First-principles data

B₂P₂O₇F₂ (P2₁2₁2, No. 18) by DFT-r2SCAN -> formation energy per atom -2.50 eV atom⁻¹
CdLiPS₄ (I-4, No. 82) by DFT-r2SCAN -> volumetric mass density 2.80 g/cm^3, energy above the convex hull of competing phases -3 meV/atom, energy of cohesion 3.30 eV atom⁻¹
Sn₃Ir₂RuLa₃ (P-62m, No. 189), element: Ir by DFT-r2SCAN -> mean Ir 4f7/2 core-level shift due to screening 0.23 eV
CaPbSb2I4 (P3m1) by DFT-HSE06 -> calculated minimum direct band gap 0.99 eV
Al₂YGe₂ (P-3m1, No. 164) by DFT-PBEsol -> 300 K nanowire resistivity for a square cross section 8 nm on a side 21.4 μΩ·cm
NiMo₂NbB₃ (Cmcm, No. 63) by r²SCAN+rVV10 -> spin polarization of the current (negative for minority spin) 0.0 %, root-mean-square band velocity at EF 2.87 10⁵ m/s, minimum plasma energy ħω_p over all directions 2.13 eV, ρλ 29.8 10⁻¹⁶ Ω m², best-axis resistivity scaling figure of merit ρ0 × λ 26.5 10⁻¹⁶ Ω m², ρ0λ along the worst transport axis 36.6 10⁻¹⁶ Ω m²
FeMgSc₂ (P4/mmm, No. 123) by DFT-r2SCAN -> formation energy per atom -0.03 eV atom⁻¹
Sm3AgSnS7 (P63) by DFT-r2SCAN -> cell volume per atom 22.5 A^3/atom
ZrTiS6 (P21/m) by r²SCAN+rVV10 -> volumetric mass density 3.48 g/cm^3, energy above the convex hull of competing phases 17 meV/atom, energy of cohesion 4.95 eV atom⁻¹
Heusler AlZnCu₂ by DFT-r2SCAN -> formation energy per atom -0.18 eV atom⁻¹
ZrO₂ (Pnma, No. 62) by DD-r²SCANH with spin-orbit coupling -> calculated band gap 6.63 eV; vs measured: ZrO2 (phase not stated): band gap = 5.8 eV (indirect)
PtRbTe (P6₃/mmc, No. 194) by DFT-r2SCAN -> cell volume per atom 31.9 A^3/atom
InBiSe₂ (R-3m, No. 166) by DFT-r2SCAN -> volumetric mass density 6.96 g/cm^3, energy above the convex hull of competing phases 107 meV/atom, energy of cohesion 2.86 eV atom⁻¹, DOS at the Fermi level 0.01 per eV per atom
NbS₂Br₂ (C2/m, No. 12) by r²SCAN, of the electrons alone -> birefringence 0.473, index of refraction (n) 2.336
AgIBr (Cm, No. 8) by DFT (LDA) -> net spin moment 0.00 μ_B/atom
SrMnHgP2 (P21/m) by DFT-r2SCAN -> volumetric mass density 5.97 g/cm^3, energy of cohesion 3.18 eV atom⁻¹
ZnPoF₆ (R-3, No. 148) by DFT-r2SCAN -> formation energy per atom -2.40 eV atom⁻¹
AgLiK₂Te₂ (Cmce, No. 64), temperature: 300 by Boltzmann equation in PET-MAD, on a structure that the potential relaxed and DFT didn't -> coherence fraction κC/κL at 300 K (MLIP, BTE) 19 %, τ_4ph⁻¹/τ_tot⁻¹ for heat-carrying phonons at T = 300 K (machine-learned potential, Boltzmann equation) 10 %, phonon mean-free-path at a normalised accumulated thermal conductivity of 0.5 at 300 K (Peierls–Boltzmann equation, ML interatomic potential) 21.8 nm
Hg₂P₂Se₆ (C2/m, No. 12) by DFT-HSE06 -> calculated band gap 0.83 eV
PtPbI₆ (P312, No. 149) by DFT-HSE06 -> calculated band gap 1.23 eV
SnAg₇ (P-6m2, No. 187) by DFT-r2SCAN -> bulk modulus B0 96 GPa
ordered In₀.₅Al₀.₅As (R3m, No. 160) by r²SCAN+rVV10 -> calculated EP at the smallest direct gap 9.10 eV, calculated optical absorption edge minus bandgap 0.15 eV
Zr₄CN₃ (R-3m, No. 166) by DFT-r2SCAN -> net spin moment 0.00 μ_B/atom
SnLi₂As₂ (Cmc2₁, No. 36) by DFT-r2SCAN -> volumetric mass density 4.46 g/cm^3, energy above the convex hull of competing phases 39 meV/atom, energy of cohesion 2.90 eV atom⁻¹